Simulation summary

| Crystal | Symmetry | Case | Theory | Result |
|---|---|---|---|---|
| Ag1 Cu2 Y6 | Immm | (1 0 0) surface plane | r2SCAN+rVV10 | γ_surf 1.29 J/m² |
| Ge16 O48 Sr15 Zn1 | I4mm | without spin polarization | r2SCANh | density ρ 6.32 g/cm3 |
| MoSi2-type Au₂Al | I4/mmm | without spin polarization | r²SCAN | V/N 16.4 A^3/atom |
| Si1 Y2 | Pnma | - | r²SCAN | formation energy -0.64 eV per atom |
| Cs6PdSn2 | R-3m | (0001) surface | r²SCAN | WF 1.61 eV |
| Sm2Co15Ga2 | R-3m | (10-14) surface | r²SCAN | γ_surf 2.02 J/m² |
| Y15Ag16SbSe32 | P1 | (1-11) surface | r²SCAN | γ_surf 0.53 J/m² |
| Ir3 Ru1 | I4/mmm | (1 1 2) surface plane | RPBE | RPBE molecular adsorption energy of N₂ -0.30 eV |